First-principles data

* Ca4RhSn3 [No. 25]: r2SCAN meta-GGA density 4.463 g/cm³, mean nearest-neighbour distance 2.955 Å, unit cell dimension a 4.398 Å, unit-cell parameter b 4.690 Å, c-axis lattice parameter 11.18 Å, average of the 2 shortest interatomic distances from the Sn site 2.799 Å
* CuAl2-type Mo2B: r2SCAN meta-GGA density 9.210 g/cm³, mean nearest-neighbour distance 2.378 Å, unit cell dimension a 5.545 Å, c-axis lattice parameter 4.755 Å, average of the 15 shortest interatomic distances from the Mo site 2.755 Å [experiment: density 9.2 g/cm³ (tetragonal, 298 K), a = 5.54, c = 4.74 Å (CuAl2 type (C16))]
* Zn2InSb2 [No. 42]: r2SCAN meta-GGA density 6.309 g/cm³, mean nearest-neighbour distance 2.720 Å, unit cell dimension a 10.83 Å, unit-cell parameter b 12.64 Å, c-axis lattice parameter 7.521 Å, minimum distance from In to any other atom 3.112 Å
* Sr2SnMg2Se5 [No. 107]: r2SCAN meta-GGA density 4.563 g/cm³, mean nearest-neighbour distance 2.768 Å, unit cell dimension a 4.232 Å, c-axis lattice parameter 29.96 Å, average of the 6 shortest interatomic distances from the Sr site 3.038 Å
* InSnO3 [No. 162]: r2SCAN meta-GGA density 5.433 g/cm³, mean nearest-neighbour distance 2.021 Å, unit cell dimension a 5.490 Å, c-axis lattice parameter 6.592 Å, average of the 3 shortest interatomic distances from the Sn site 1.985 Å
* NiAgPd3Al [No. 187]: DFT (PBEsol) density 9.963 g/cm³, mean nearest-neighbour distance 2.526 Å, unit cell dimension a 4.342 Å, c-axis lattice parameter 5.234 Å, average of the 11 shortest interatomic distances from the Ag site 2.709 Å
* Cs2Cu2HfTe4 [C222]: HSE06 hybrid DFT density 5.760 g/cm³, mean nearest-neighbour distance 2.962 Å, unit cell dimension a 6.277 Å, unit-cell parameter b 15.76 Å, c-axis lattice parameter 6.306 Å, average of the 4 shortest interatomic distances from the Hf site 2.717 Å
* Pt2PdNi4 [No. 12], spins antiparallel between neighbouring (010) planes: DFT (PBEsol) (remark: doubtful: a label or description may not fit the structure that was computed) density 13.98 g/cm³, mean nearest-neighbour distance 2.504 Å
* CoAuAl [No. 216]: r2SCAN meta-GGA (remark: not the ground state) density 9.050 g/cm³, mean nearest-neighbour distance 2.564 Å, unit cell dimension a 5.921 Å, average of the 8 shortest interatomic distances from the Au site 2.564 Å
* VSnSe3Te [No. 6]: r²SCAN+D3(BJ) density 5.907 g/cm³, mean nearest-neighbour distance 2.590 Å, unit cell dimension a 6.236 Å, unit-cell parameter b 3.532 Å, c-axis lattice parameter 6.820 Å, β (conventional cell) 91.39 deg
* Ti3IrPd2Ge2Si [Amm2]: r2SCAN meta-GGA density 8.796 g/cm³, mean nearest-neighbour distance 2.535 Å, unit cell dimension a 3.700 Å, unit-cell parameter b 11.37 Å, c-axis lattice parameter 6.478 Å, average of the 4 shortest interatomic distances from the Ir site 2.464 Å
* SrFeSn2Ge [No. 107]: r2SCAN meta-GGA density 6.352 g/cm³, mean nearest-neighbour distance 2.637 Å, unit cell dimension a 4.701 Å, c-axis lattice parameter 10.73 Å, average of the 5 shortest interatomic distances from the Fe site 2.530 Å
* SnZnSeTe [No. 160]: r²SCAN+rVV10 density 5.541 g/cm³, mean nearest-neighbour distance 2.658 Å, unit cell dimension a 4.096 Å, c-axis lattice parameter 48.34 Å, average first-shell bond length around the Zn site 2.872 Å
* Cs2NiTeO6 [No. 164]: r2SCAN meta-GGA density 4.971 g/cm³, mean nearest-neighbour distance 2.171 Å, unit cell dimension a 6.449 Å, c-axis lattice parameter 5.083 Å, average of the 6 shortest interatomic distances from the Ni site 1.908 Å
* In3GaP4 [No. 121]: r2SCAN meta-GGA density 4.608 g/cm³, mean nearest-neighbour distance 2.444 Å, unit cell dimension a 5.791 Å, c-axis lattice parameter 11.56 Å, average of the 4 shortest interatomic distances from the P site 2.508 Å
* Hf2O [P42/mnm]: r2SCAN meta-GGA density 13.39 g/cm³, mean nearest-neighbour distance 2.174 Å, unit cell dimension a 5.327 Å, c-axis lattice parameter 3.259 Å, average of the 3 shortest interatomic distances from the Hf site 2.244 Å
* Ta2RhNi8 [No. 12]: r2SCAN meta-GGA density 11.82 g/cm³, mean nearest-neighbour distance 2.494 Å, unit cell dimension a 13.17 Å, unit-cell parameter b 3.626 Å, c-axis lattice parameter 5.673 Å, β (conventional cell) 104.2 deg
* Mg6TiS8 [No. 225]: HSE06 hybrid DFT density 2.715 g/cm³, mean nearest-neighbour distance 2.519 Å, unit cell dimension a 10.33 Å, average first-shell bond length around the S site 2.565 Å
* Au4Sn2BiSb [No. 3]: DFT (PBEsol) density 12.16 g/cm³, mean nearest-neighbour distance 2.811 Å, unit cell dimension a 6.844 Å, unit-cell parameter b 8.223 Å, c-axis lattice parameter 7.008 Å, β (conventional cell) 110.2 deg
* Sc2InSe [R3m]: r2SCAN meta-GGA density 5.200 g/cm³, mean nearest-neighbour distance 2.776 Å, unit cell dimension a 3.652 Å, c-axis lattice parameter 23.54 Å, average of the 6 shortest interatomic distances from the Se site 2.674 Å
* BaSrIn2P2 [P-3m1]: r2SCAN meta-GGA density 4.854 g/cm³, mean nearest-neighbour distance 2.924 Å, unit cell dimension a 4.292 Å, c-axis lattice parameter 11.08 Å, average of the 3 shortest interatomic distances from the In site 2.724 Å
* Ni2PdCuIn8 [No. 89]: r2SCAN meta-GGA density 8.719 g/cm³, mean nearest-neighbour distance 2.709 Å, unit cell dimension a 6.535 Å, c-axis lattice parameter 5.378 Å, average of the 10 shortest interatomic distances from the Pd site 2.815 Å
* Ce2MnCuSi4 [Amm2]: DFT (PBEsol) density 6.260 g/cm³, mean nearest-neighbour distance 2.490 Å, unit cell dimension a 4.034 Å, unit-cell parameter b 4.037 Å, c-axis lattice parameter 16.65 Å, average first-shell bond length around the Ce site 3.111 Å
* rocksalt CuO: DFT (PBEsol) density 7.245 g/cm³, mean nearest-neighbour distance 2.089 Å, unit cell dimension a 4.178 Å, average of the 6 shortest interatomic distances from the Cu site 2.089 Å [experiment: CuO (monoclinic, C2/c): density 6.4 g/cm³ (298 K)]